First-principles data

formula, symmetry, system, theory, remark, result
Ba1 Cu2 Ni1, R-3m, -, HSE, doubtful: it includes the strain energy of another functional's geometry, ΔH_f 0.03 eV per atom
Ti2Ag, I4/mmm, "Sb substituting for Ti, 1 in 18", r²SCAN, -, density of states within about 0.4 eV of the Fermi energy 0.769 states/eV per atom
Ag3 Co5, Imm2, "(100) surface, t_film = 6.6 Å", GGA-PBEsol, -, average nearest-neighbour interatomic distance 2.397 Å; film thickness measured between the outermost atomic centers 5.731 Å; shortest interatomic distance 2.254 Å
Ba2UCuO6, I4/m, "(100) surface, 5.7 Å film", GGA-PBEsol, -, E_vac − E_VBM 4.38 eV
TiSn3S2Se6, -, "Te substituting for S (next to 2 Sn and 1 Ti) in a sheet, 25% Te", HSE, -, distance between the outermost atomic planes 3.430 Å; mean dopant-site bond length (CN = 3) 2.843 Å; relative variation of the area per atom 1.658 %
Au1 Sb1 Te1, C2/m, -, MS0, -, volume per atom 25.3 Å3/atom
C2 Cr1 Sc2, C2/m, "Nb_Sc (4-fold site), substituted fraction x = 1/12", SevenNet-0 (machine-learned potential), -, substitution energy -0.03 eV
Ba3 Ge2 In2, Immm, "(100) surface, t_film = 11.2 Å", GGA-PBEsol, -, workfunction 3.18 eV
Rb2ZrF6, P-3m1, "S substituting for F, 1 in 18", GGA-PBEsol, -, net spin magnetization integrated over the cell 1 μB; highest spin moment of any atom 0.677 μB
Al1 Ge4 La2 Ni3, P-4m2, "Ga_Ge (site 1 of 3), 25% Ga-doped", r²SCAN, -, density of states within about 0.4 eV of the Fermi energy 0.443 states/eV per atom
Cr1 Cu2 Na2 Te4, C2/m, "(010) surface, t_film = 4.0 Å", LDA, -, workfunction 4.99 eV
Hf4CN, Cmmm, -, LAK, -, density of states within about 0.4 eV of the Fermi energy 0.396 states/eV per atom
Au1 Nb5 Pd4, P4/mmm, "(101) surface, t_film = 11.1 Å", LDA, -, workfunction 4.22 eV
N1 Sc1 Zr4, P-1, "V_N×, 36-atom simulation cell", r²SCAN+SOC, -, density of states within about 0.4 eV of the Fermi energy 0.912 states/eV per atom
fluorite-type PtSn2, -, "Cu_Pt, 12.5% Cu-doped", vdW-DF3-opt1, -, density of states within about 0.4 eV of the Fermi energy 0.383 states/eV per atom
Cu1 Ni2 Ru3, C2, -, GGA-PBEsol, -, volume per atom 12.1 Å3/atom